Computed values

When the band of the skeletal bend at CH bonded to two C and Ru (mixed with the antisymmetric Ru-C stretch of CH bonded to two C and Ru; one mode per cell) at the reacting site after the step N-H* + Ru(EtCp)(dmpd) → N-Ru(EtCp)* + Hdmpd (dmpd = 2,4-dimethylpentadienyl) on β-Si3N4(0001) with 6.0 NH2 and 6.0 NH per nm² (1.5 nm² cell) is calculated with r²SCAN+rVV10 (remark: such values missed their lab check in r2SCAN+rVV10; the product may have lower forms), the harmonic normal-mode frequency is 577 cm-1 and the harmonic frequency with H replaced by D is 521 cm-1.